DFT results

Formula; Case; Method; Remark; σ_max (total electron-impact ionization) [Å²]; Peak position of the electron-impact ionization cross section [eV]
gaseous MoCpCl(CO)2; name: dicarbonylchloro(cyclopentadienyl)molybdenum; binary-encounter-Bethe (BEB) theory on Hartree-Fock orbitals with an ωB97M-V threshold; "not checked against measurements; Hartree-Fock's electronic state may differ from DFT's; a ground state's spin is unsure"; 23.1; 78